{"compound": "WS2", "space_group": "P-3m1", "method": "PBE+D3(BJ)", "C33 [GPa]": 51.73, "C44 [GPa]": 19.89}
{"compound": "ZrSSe", "system": "atomically thin sheet, biaxially strained in plane by +2%", "method": "optB88-vdW", "remark": "doubtful", "ionization potential [eV]": 6.18}
{"compound": "MnTe", "space_group": "Cmcm", "system": "+2.4% uniaxial strain along [010]", "method": "PBEsol", "longest Te–X distance (X = first-shell neighbor) [Å]": 2.860, "mean transverse normal strain [%]": -0.992}
{"compound": "monoclinic SnGeSi4N8", "space_group": "Pm, no. 6", "system": "+0.8% (001) biaxial strain", "method": "PBE", "orientationally averaged effective hole mass (harmonic average) [m_e]": 1.329, "E_strain [meV per atom]": 1.398, "⟨σ_∥⟩ (tension positive) [GPa]": 2.529}